Computed values

Within r2SCAN+rVV10, a short-circuited Cr(001)/BaTiO3(001)/Cr(001) capacitor with a tetragonal P4mm film (17 cation planes thick, ending in BaO, bcc Cr strained to fit the film, started as one domain, polarity named as it started, planes counted from the interface that the polarization points away from) (remark: not checked against measurements; the film split into two opposed domains, so its polarization and field are only means) is found to have a mean cation Bader charge in cation plane 13 of 1.56 e, a mean cation Bader charge in cation plane 14 of 2.24 e, a mean cation Bader charge in cation plane 15 of 1.56 e, a mean cation Bader charge in cation plane 16 of 2.19 e and a mean cation Bader charge in cation plane 17 of 1.44 e.